Calculated properties

high quartz (O2Si), under biaxial strain of +1.5% in the (0001) plane
functional: DFT-PBEsol
strain component in the direction normal to (0001): -1.827 %

IIn2Sb (space group P6_3mc), under biaxial strain of +2% in the (0001) plane
functional: PBE+D3(BJ)
strain component in the direction normal to (0001): -1.456 %

CaHgOS (space group P6_3mc), under biaxial strain of +0.8% in the (0001) plane
functional: DFT (r2SCAN)
strain component in the direction normal to (0001): -0.708 %

CuGeIn2O6 (space group P-6m2), under biaxial strain of +1.2% in the (0001) plane
functional: DFT (r2SCAN)
strain component in the direction normal to (0001): -1.417 %

Mg4SeTe3 (space group P3m1), under biaxial strain of -0.5% in the (0001) plane
functional: DFT-PBE
strain component in the direction normal to (0001): 0.425 %

cobalt nickel oxide (CoNi5O6) (space group P-3m1), under biaxial strain of -1.2% in the (0001) plane
functional: DFT-PBEsol
strain component in the direction normal to (0001): 1.562 %

MoS2Se2V (space group P3m1), under biaxial strain of -1.2% in the (0001) plane
functional: PBE+D3(BJ)
strain component in the direction normal to (0001): 0.527 %

tantalum niobium carbide (Ta4Nb3C7) (space group R3m), under biaxial strain of -2% in the (0001) plane
functional: DFT-PBEsol
strain component in the direction normal to (0001): 1.476 %

CaCu5-type Cu5Sr (space group P6/mmm), under biaxial strain of +1.5% in the (0001) plane
functional: DFT (r2SCAN)
strain component in the direction normal to (0001): -1.166 %

tantalum tin selenide (TaSnSe4) (space group P-3m1), under biaxial strain of -3% in the (0001) plane
functional: PBE+D3(BJ)
strain component in the direction normal to (0001): 1.683 %

Ge2Bi2Te5 (space group R3m), +0.75% biaxial strain in the (0001) plane
functional: rev-vdW-DF2
strain component in the direction normal to (0001): -0.571 %

VAsCl (space group P3m1), +3% biaxial strain in the (0001) plane
functional: PBE+D3(BJ)
strain component in the direction normal to (0001): -1.907 %

Bi6Se5Te (space group P3m1), under biaxial strain of -1% in the (0001) plane
functional: PBE+D3(BJ)
strain component in the direction normal to (0001): 1.194 %

SrTiNi2Bi2 (space group R3m), -1.6% biaxial strain in the (0001) plane
functional: DFT-PBEsol
strain component in the direction normal to (0001): 1.914 %

TcN (space group P63/mmc), -1.2% biaxial strain in the (0001) plane
functional: DFT-PBE
strain component in the direction normal to (0001): 1.284 %

C7NbSi6 (space group R3m), under biaxial strain of +1% in the (0001) plane
functional: DFT (r2SCAN)
strain component in the direction normal to (0001): -0.283 %

scandium aluminum gallium nitride (ScAlGa2N4) (space group R3m), under biaxial strain of +1.6% in the (0001) plane
functional: DFT-PBE
strain component in the direction normal to (0001): -0.518 %

magnesium iodide (MgI2) (space group R-3m), under biaxial strain of -2.4% in the (0001) plane
functional: PBE+D3(BJ)
strain component in the direction normal to (0001): 1.265 %

zirconium molybdenum silicide (Zr3Mo3Si2) (space group R32), under biaxial strain of +1% in the (0001) plane
functional: DFT-PBEsol
strain component in the direction normal to (0001): -0.904 %

AsCrCuI (space group R3m), under biaxial strain of +2% in the (0001) plane
functional: DFT-PBE
strain component in the direction normal to (0001): -2.144 %

Cd2SeTe (space group R3m), under biaxial strain of +1% in the (0001) plane
functional: DFT-PBE
strain component in the direction normal to (0001): -0.783 %

Hf3S4Se2 (space group P-3m1), +0.5% biaxial strain in the (0001) plane
functional: PBE+D3(BJ)
strain component in the direction normal to (0001): -0.196 %

3R-CuO2Rh, under biaxial strain of +3% in the (0001) plane
functional: DFT-PBEsol
strain component in the direction normal to (0001): -2.360 %

alpha-N4Si3, under biaxial strain of +1% in the (0001) plane
functional: DFT-PBE
strain component in the direction normal to (0001): -0.525 %